Simulation summary

Q: What does r²SCAN give for CoNbO4 (I4_1md)?
A: The formation enthalpy is -2.17 eV/atom.

Q: What does r²SCAN give for Ba8Sr8Ti15SiO48(0 0 1) (I4mm) (remark: may be polar)?
A: The surface energy σ is 1.24 J/m².

Task: estimate the r²SCAN result for pyrochlore Y2Hf2O7 (Fd-3m).
Answer: r2SCAN electronic dielectric constant 4.20

Q: What does HSE give for CeHfO4 (C2/c)?
A: The calculated direct band gap is 3.54 eV.

Task: estimate the r²SCANh result for Zn16Ti7SnO32 (C2).
Answer: formation enthalpy -2.31 eV/atom

Q: What does r²SCAN, from the Fermi surface give for orthorhombic Ni2Ge?
A: The mean plasma frequency is 4.16 eV.

Q: What does r²SCAN give for Mn2Fe21B6 (Fm-3m)?
A: The formation enthalpy is -0.11 eV/atom.

Q: What does r²SCAN+rVV10 give for Sc6SeS5 (C2/m)?
A: The formation enthalpy is -2.10 eV/atom.